First-principles data

compound, symmetry, system, method, spin-up minus spin-down electron count in the atom's Voronoi cell [electrons], s contribution to the site's PAW-sphere spin magnetisation [electrons], atomic p spin population ρ_p (PAW sphere) [electrons]
diamond cubic Si, Fd-3m, "interstitial Y, charge +2, spin 1/2, about C3v symmetry, nucleus: Si with 4 Si at 2.35 Å, 5.99 Å from the atom with the most spin, mean of 3 alike", HSE06, 0.007, 0.002, 0.002